DFT results

InGaSe<sub>2</sub> (space group Pm, #6), freestanding sheet, 2-layer slab by PBE+D3(BJ) -> cleaving energy 0.32 J/m^2
ZrGe2SiO8 (space group Cmmm) by SevenNet-l3i5 (machine-learned potential) -> volume 10.2 Å³ per atom
MoAs (space group I4<sub>1</sub>md, #109), substitutional P on the As site, 5.56% P doping, +0.5% biaxial strain in the (001) plane by DFT (PBEsol) -> N(E) within ~0.4 eV of E<sub>F</sub> 0.653 states/eV per atom
GeSi<sub>2</sub> (space group Cm, #8) by rSCAN -> calculated largest energy gap near the Fermi level 0.512 eV, calculated energy separation between the highest filled and lowest empty states 0.512 eV
MnFe<sub>2</sub>Ni<sub>3</sub> (space group Pmmm, #47), (110) facet, film 4.0 angstroms in thickness by DFT (PBEsol) -> surface energy σ 2.37 J/m^2
NbW<sub>2</sub>S<sub>5</sub>Se (space group Cm, #8), freestanding sheet, 1 layer thick by PBE+D3(BJ) -> enthalpy of formation -0.84 eV per atom
HfZr<sub>3</sub>C<sub>4</sub> (space group Cmmm, #65), substitutional Y on the Hf site, 1-in-4 doping, with -2.4% equibiaxial strain parallel to (110) by DFT (PBEsol) -> unit cell dimension a 6.423 angstrom, lattice parameter b 6.724 angstrom, c-axis length 4.542 angstrom, average distance from the dopant site to its 6 nearest neighbors 2.376 angstrom, lattice volume change on a per-atom basis 0.746 %
Si<sub>2</sub>CGe (space group R3m, #160), (11-20) facet, film 5.3 angstroms in thickness by PBE+D3(BJ) -> calculated E<sub>gap</sub> 0.00 eV
HfGe2TiO8 (space group I-4) by r²SCAN+D3(BJ)-ATM -> volume 9.8 Å³ per atom
Zr3O (space group R-3c), P substituting for O, 1 in 8 by DFT (PBE) -> unit cell dimension a 5.689 angstrom, c-axis length 15.90 angstrom, average distance from the dopant site to its 6 nearest neighbors 2.480 angstrom, lattice volume change on a per-atom basis 2.823 %
W<sub>3</sub>MoO<sub>12</sub> (space group P4, #75), substitutional Ta on the W site (site 3 of 3), 1 out of 6 by RPBE (remark: doubtful: it includes the strain energy of another functional's geometry) -> substitution energy -0.46 eV
chalcopyrite AgInTe<sub>2</sub>, (110) facet, film 9.3 angstroms in thickness by HSE06@PBE -> EA 4.02 eV
ZrVC<sub>2</sub> (space group P4/mmm, #123), substitutional N on the C site (next to 4 V and 2 Zr), 1 out of 16 by PET-OMAD-S (machine-learned potential) -> substitution energy -2.03 eV
PbSn<sub>3</sub>O<sub>8</sub> (space group Cmmm, #65) by DFT (PBEsol) -> unit cell dimension a 6.815 angstrom, lattice parameter b 6.835 angstrom, c-axis length 6.531 angstrom
C15 NbCr2 (space group Fd-3m), Mo substituting for Cr, 1 in 16 by SevenNet-0 (machine-learned potential) -> substitution energy 0.06 eV
CuO (space group P4<sub>2</sub>/mmc, #131), substitutional N on the O site, 6.25% N doping by DFT (LDA) -> unit cell dimension a 2.856 angstrom, c-axis length 5.050 angstrom, average distance from the dopant site to its 4 nearest neighbors 1.871 angstrom, lattice volume change on a per-atom basis -0.378 %
TiTaW2 (space group Pmmm), Hf substituting for Ta, 1 in 8 by DFT (PBEsol) -> unit cell dimension a 3.173 angstrom, lattice parameter b 4.488 angstrom, c-axis length 4.533 angstrom, average distance from the dopant site to its 8 nearest neighbors 2.788 angstrom, lattice volume change on a per-atom basis 0.491 %
La<sub>2</sub>NiSi<sub>3</sub> (space group P-6m2, #187), neutral Ni-site vacancy, calculated in a cell of 24 atoms by DFT (LDA) -> N(E) within ~0.4 eV of E<sub>F</sub> 0.596 states/eV per atom
Hf<sub>3</sub>Zr<sub>2</sub>C<sub>2</sub>N<sub>3</sub> (space group Cm, #8) by DFT (PBE) -> N(E) within ~0.4 eV of E<sub>F</sub> 0.236 states/eV per atom
Cd<sub>5</sub>S<sub>2</sub>Se<sub>2</sub>Te (space group I-4m2, #119), (100) facet, film 6.5 angstroms in thickness by DFT (r2SCAN) -> EA 3.96 eV
NiCu<sub>2</sub>Li (space group P4/mmm, #123), substitutional Ga on the Li site, 1 out of 8 by DFT (LDA) -> N(E) within ~0.4 eV of E<sub>F</sub> 0.399 states/eV per atom
β-Ga<sub>2</sub>Se<sub>3</sub> (space group Cc, #9) by hybrid DFT (HSE06) -> calculated largest energy gap near the Fermi level 2.042 eV, calculated energy separation between the highest filled and lowest empty states 2.042 eV; vs experiment: band gap 1.98 eV (β, 300 K, indirect, optical absorption)
BN (space group Fmm2, #42), freestanding sheet, 5-layer slab by optB88-vdW -> EA 2.24 eV; vs experiment: BN (cubic, F-43m): electron affinity -0.3 eV
YTaC<sub>2</sub> (space group R-3m, #166), substitutional N on the C site, 1 out of 14 by DFT (PBE) -> substitution energy -2.11 eV